First-principles data

| Crystal | Case | Method | Remark | Transition level above valence band of amorphous Al2O3 (+1/0) [eV] |
|---|---|---|---|---|
| V_O near the a-Al₂O₃/a-SiO₂ interface | 2.1 Å into the amorphous Al2O3 from interface 2, at a site bonded to 3 Al | TASK | one site in one model; a metastable level in HSE06; includes a wider rearrangement of the stack; the same calculation in HSE06 missed its lab check | 1.28 |